Calculated properties

Formula & Space group & Method & Formation energy from the elements [eV atom⁻¹] \\
\hline
Hf3AuCu2 & P4/mmm & r²SCAN+SOC & -0.23 \\